DFT results

Crystal & Method & Remark & Result \\
\hline
single Ru adatom on one pseudomorphic layer of Pd grown on Cu(100) & r2SCAN+rVV10 & the adatom is metastable, as it's lower once it enters or rearranges the surface; the adatom is partly embedded, or the surface buckles under it; the added element's arrangement is assumed & shortest adatom–Pd bond length at the global-minimum site 2.52 Å; height h at the preferred adsorption site, above the top atom of the clean surface 1.65 Å; Bader charge q in the most favorable site 0.39 e; magnitude of the Hirshfeld atomic spin population N↑ − N↓ of the adatom at the minimum-energy site 2.94 μ_B \\
single W adatom on one pseudomorphic layer of Pd grown on Ru(0001) & r2SCAN+rVV10 & functionals disagree on its spin; the added element's arrangement is assumed & shortest adatom–Pd bond length at the global-minimum site 2.44 Å; height h at the preferred adsorption site, above the top atom of the clean surface 1.87 Å; Bader charge q in the most favorable site 0.66 e; magnitude of the Hirshfeld atomic spin population N↑ − N↓ of the adatom at the minimum-energy site 2.49 μ_B; hcp-site energy referenced to the fcc site -0.067 eV \\
a single Cu adatom on Pd(111) & DFT-PBEsol & - & nearest Pd neighbor distance in the transition-state geometry of the most favorable hop 2.39 Å; height h at the TS of the most favorable hop, above the top atom of the clean surface 1.82 Å; Bader charge at the transition state of the lowest-barrier hop 0.24 e; abs(m_s) of the adatom from Hirshfeld partitioning, saddle point of the lowest-barrier hop 0.00 μ_B \\
single Mo adatom on a pseudomorphic Pd overlayer two atomic layers thick on Mo(110) & r2SCAN+rVV10 & a lower site may have been missed; the adatom is metastable, as it's lower once it enters or rearranges the surface; the adatom is partly embedded, or the surface buckles under it; the added element's arrangement is assumed & shortest adatom–Pd bond length at the global-minimum site 2.35 Å; height h at the preferred adsorption site, above the top atom of the clean surface 1.24 Å; Bader charge q in the most favorable site 0.90 e; magnitude of the Hirshfeld atomic spin population N↑ − N↓ of the adatom at the minimum-energy site 1.36 μ_B \\